DFT results

Calculations on the reaction N-H* + AlEt3 → N-AlEt2* + C2H6 (AlEt3 = triethylaluminium) on a-Si3N4 surface bearing 4.3 NH2 groups and 4.3 NH groups per nm² (1.16 nm² supercell, gas pressure 10 Pa) with transition-state theory on r2SCAN+rVV10 (remark: this method missed its lab check on sticking probabilities; its edge-sharing tetrahedra may be unusually reactive; one patch of a glass that a learned potential made; the slab has a lower form) yield a log10 of the net rate per site in s⁻¹, ignoring competing reactions (150 °C) of 2.1, a log10 of the net rate per site in s⁻¹, ignoring competing reactions (250 °C) of 3.8, a log10 of the net rate per site in s⁻¹, ignoring competing reactions (350 °C) of 3.7 and a log10 of the net rate per site in s⁻¹, ignoring competing reactions (450 °C) of 2.9.

With LDA + Kubo-Greenwood on PBEsol geometries, we obtain for randomly distributed substitutional Cl on N sites in TiN (space group Fm-3m) (mean over directions with stationary atoms, defect-to-lattice-site ratio 5.8:100, or 12% of the nitrogen positions) (remark: not checked against measurements) a residual resistivity of 55.1 μΩ cm and a residual resistivity per defect concentration of 9.6 μΩ cm per % of sites.

With binary-encounter-Bethe (BEB) theory on Hartree-Fock orbitals with an ωB97M-V threshold, we obtain for gaseous Al(NMe2)3 (name: tris(dimethylamido)aluminium) (remark: not checked against measurements) a total electron-impact ionization cross section at 50 eV of 24.9 Å², a total electron-impact ionization cross section at 70 eV of 26.4 Å², a total electron-impact ionization cross section at 100 eV of 25.7 Å², a total electron-impact ionization cross section at 200 eV of 20.4 Å², a total electron-impact ionization cross section at 500 eV of 11.9 Å² and a total electron-impact ionization cross section at 1000 eV of 7.20 Å².

With harmonic transition-state theory on r2SCAN+rVV10//rev-vdW-DF2, we obtain for B–I bond cleavage in adsorbed BI on Mo(110), leaving B* and I* (remark: the same calculation in rev-vdW-DF2 missed its lab check on barriers; no saddle was found on the path) a log10 of the backward rate constant in s⁻¹ (300 °C, per site at unit coverages) of 3.8.

Calculations on the gas-phase electron-impact dissociative ionization NbO2(OH) + e⁻ → OH⁺ + NbO2 + 2e⁻ with CCSD(T)//ωB97X-D3(BJ) (remark: not checked against measurements; some of this molecule's thresholds have a large triples correction) yield a thermochemical threshold energy at 0 K of 17.84 eV.

With r2SCAN on r2SCAN+rVV10 geometries, we obtain for a surface Ir atom (bonded to 9 Ir; 1.3 Å below the surface's top heavy atom; one of 4 alike) of Ir(111) surface with a 1/4 ML (2×2) oxygen overlayer in fcc hollow sites a Bader charge of Ir (ground state) of -0.05 e and a Bader charge of Ir (with the core hole, counting its charge) of -0.21 e.

Calculations on Pt_Mo with adjacent adsorbed H in monolayer 2H-MoS2 without substrate with HSE (remark: such values missed their lab check) yield a transition level above valence band (+2/+1) of -0.37 eV, a transition level below conduction band (+2/+1) of 2.59 eV, a transition level relative to the vacuum level (+2/+1) of -6.74 eV, a transition level above valence band (+1/0) of 0.69 eV, a transition level below conduction band (+1/0) of 1.53 eV and a transition level relative to the vacuum level (+1/0) of -5.68 eV.

With r2SCAN+rVV10, we obtain for initially bare NiSi(010), in the setting Pnma, whose b is the shortest axis, after adsorbing 14.2 F per nm² (1.13 nm² cell) (remark: a rebuilt layer, which a real surface needn't reach; the starting surface has a lower form) a mean Bader charge (added F bonded to 1 Si) of -0.86 e and a mean F-Si bond length (added F bonded to 1 Si) of 1.592 Å.

With r2SCAN+rVV10 on r2SCAN geometries, we obtain for interstitial Li in amorphous CaMgSi2O6 (EF at midgap) (remark: not checked against measurements; a learned potential made the glass) a most stable charge state of 1 e.

Calculations on initially bare cubic TaN(100), after adsorbing 15.6 F per nm² (0.77 nm² cell) with r2SCAN+rVV10 (remark: a rebuilt layer, which a real surface needn't reach; from a provisional projection; r2SCAN+rVV10's magnetism here may be an artefact; the slab may be too thin; the starting surface has a lower form) yield a mean F-Ta ICOHP (added F bonded to 2 Ta, with at least one of those over 0.6 Å above it) of -3.92 eV and a mean F-Ta bond order ICOBI (added F bonded to 2 Ta, with at least one of those over 0.6 Å above it) of 0.37.

Calculations on BH2Cl(a) → BH2(a) + Cl(a) on the Co(0001) facet with harmonic transition-state theory on rev-vdW-DF2 (remark: this method missed its lab check on barriers) yield a log10 of the forward rate constant in s⁻¹ (200 °C) of 10.4, a log10 of the forward rate constant in s⁻¹ (300 °C) of 10.9, a log10 of the forward rate constant in s⁻¹ (400 °C) of 11.2, a log10 of the backward rate constant in s⁻¹ (300 °C, per site at unit coverages) of 7.8 and a log10 of the reaction probability per collision from the gas (300 °C) of 0.0.

With PBEsol on HSE06 geometries, we obtain for Fe_{Ga}-V_{N} in wurtzite GaN (charge 0, spin 2, about Cs symmetry, nucleus: Ga with 3 N at 1.94 to 1.96 Å, 3.05 Å from the atom with the most spin, mean of 2 alike) (remark: the isotropic part lacks core polarization) an isotropic ⁶⁹Ga hyperfine coupling a of -19.1 MHz and an axial ⁶⁹Ga hyperfine coupling b (A∥ = a + 2b) of -0.65 MHz.

With ωB97M-V//ωB97X-D3(BJ), we obtain for neutral loss of OH on electron ionization of gas-phase C2F5CH2OH (giving rearranged CF3CF2CH2⁺ + 2e⁻) (parent molecule: 2,2,3,3,3-pentafluoro-1-propanol) a thermochemical threshold energy at 0 K of 12.03 eV.

Calculations on the NH3-assisted Si-O hydrolysis step in aqueous etching of SiO2 (modeled by the SiF3-OSi(OH)3 cluster) (explicit solvation by 3 further H2O, 1 mol dm⁻³ etchant, associative mechanism as an alternative to the lowest route found) with r2SCAN-D4/SMD//B3LYP-D4 (remark: this method missed its lab check) yield a Gibbs energy barrier at 25 °C (largest rise from the reactants or any minimum reached first) of 64.1 kJ/mol.

Calculations on benzene adsorbed on bare Cu2O(111) (adsorbed without dissociation, 0.81/nm²) with r2SCAN+rVV10 yield a net Bader charge on the adsorbate of 0.04 e and a vacuum level shift on adsorption of -0.63 eV.

With LAK on r2SCAN geometries, we obtain for a Zn atom (bonded to 4 O; 3.39 Å from the defect) at interstitial H (charge -1; as H on metal; nearest metals Ga at 1.5 Å, Ga at 2.5 Å, Ga at 2.6 Å, Zn at 3.2 Å and Ga at 3.4 Å) in amorphous InGaZnO4 with a low mass density of 5.53 g cm⁻³ (remark: such values missed their lab check; a learned potential made the glass; usually not the lowest form at this charge; includes a lasting rearrangement of the glass; the sign means little, as η is near 1) a quadrupole coupling C_Q of ⁶⁷Zn of 19.7 MHz.

With r2SCAN+rVV10, we obtain for the band of the umbrella of CH3 bonded to Si (one mode per cell) at the reacting site after the step O-H* + SiMe2(NMe2)2 → O-SiMe(NMe2)2* + CH4 on amorphous SiO2 surface with 4.1 OH groups per nm² (in-plane cell area of 1.5 nm²) (remark: one small patch, and a learned potential made the glass; the product may have lower forms) a share of the named motion in the band of 78 %.

With r2SCAN ΔSCF on r2SCAN+rVV10 geometries, we obtain for an O atom (bonded to 3 Rh of the surface) of reacted O3 (split into O (on Rh) and O2 (on Rh)) on clean Rh(111) surface (surface coverage 1.01 nm⁻²) (remark: other products may be lower) a core-level O 1s binding energy (from the Fermi level, calibrated to one measured line) of 529.80 eV.

With scalar-relativistic ωB97M-V, we obtain for an isolated pair of neutral N and Cu atoms (lowest electronic state found, relative to the separate atoms) (remark: not checked against measurements) an interaction energy (1.5 Å apart) of -0.910 eV.

Calculations on an inhibitor layer of 1,2-ethanedithiol (bound by ethanedithiol → C2H5S2* + ½ H2) on bare Cu(111) (1.48 nm² cell, 0.7 molecules per nm²) with r2SCAN+rVV10 yield a mean length of the S-Cu bonds to the surface of 2.29 Å, a mean Bader charge of a molecule's largest adsorbed fragment of -0.31 e and a change in the cell's dipole moment from the uninhibited surface (positive if its positive end points outward) of 0.61 e Å.

Calculations on Al(CH3CH(CH2)CH3)2(MeC(NMe)2)* dissociation to Al(CH3CH(CH2)CH3)(MeC(NMe)2)* + CH3CH(CH2)CH3* on Al/Ni-terminated NiAl(110) (Me-amd: N,N'-dimethylacetamidinate) with rev-vdW-DF2 (remark: this method puts whole depositions too far uphill) yield a reaction energy (each species adsorbed separately) of -0.18 eV.

Calculations on a Ga atom (bonded to 4 O; 3.26 Å from the defect) at interstitial H (charge -1; as H on metal; nearest metals Zn at 1.7 Å, In at 1.9 Å, Zn at 3.2 Å, Ga at 3.3 Å and Ga at 3.3 Å) in amorphous InGaZnO_x (In/Ga/Zn molar ratio 1/1/2) with r²SCAN (remark: not checked against measurements; a learned potential made the glass; usually not the lowest form at this charge; without the cell's charged background, about 0.2 eV higher per unit of positive charge; with the core hole its sign may differ) yield an initial-state Ga 1s binding-energy shift (relative to its element's mean in the defect-free film) of -0.04 eV and an initial-state Ga 1s binding-energy shift (relative to the same atom without the defect) of 0.02 eV.

With r²SCAN, we obtain for Al_{Zn}-N_{O} in wurtzite ZnO (space group P6_3mc) (charge 0, Cs symmetry, local vibrational mode: the 5th highest of 9) (remark: its lab check passed, but had no case like this; may lie within the host's longitudinal optical band) a harmonic wavenumber of 612 cm-1 and a harmonic wavenumber (¹⁵N in place of ¹⁴N at the defect's N) of 597 cm-1.

Calculations on the band of the rock of CH3 bonded to N (mixed with the antisymmetric N-C stretch of CH3 bonded to N; the 2nd highest in wavenumber of 3 such; 10 modes per cell) at the reacting site after the step N-H* + Hf(NMe2)4 → N-Hf(NMe2)3* + HNMe2 on NH2/H-terminated AlN(10-10) (one NH2 on each surface Al, one H on each surface N) (in-plane cell area of 0.9 nm²) with rev-vdW-DF2 (remark: not checked against measurements; the product may have lower forms) yield an infrared intensity (per cell, field normal to the surface) of 8.1 km/mol.